First-principles data

Q: What does DFT (r2SCAN) give for GaInZnS4 in I-4?
A: The bulk modulus is 44 GPa.

Task: estimate the DFT (r2SCAN) result for CrCuNaS3 in P21/m.
Answer: electrons per atom (filled shells, Cu 3d) 9.6, band centre from the Fermi level (filled shells, Cu 3d) -2.79 eV, electrons per atom (filled shells, Cr 3d) 4.7, band centre from the Fermi level (filled shells, Cr 3d) -2.17 eV, electrons per atom (filled shells, S 3p) 4.8 and band centre from the Fermi level (filled shells, S 3p) -2.96 eV

Q: What does DFT (r2SCAN) give for Cu3Zr2Sc3 in Immm?
A: The colour CIELAB (L*) is 78, the colour CIELAB (a*) is -1, the colour CIELAB (b*) is 9 and the colour CIELAB (C*) is 9.

Q: What does DFT (r2SCAN) give for Ni4Pa3Si4 in Immm?
A: The absorption of a small sphere in water (400 to 700 nm) is 14 μm²/μm³ and the absorption of a small sphere in water (700 to 1350 nm) is 4.5 μm²/μm³.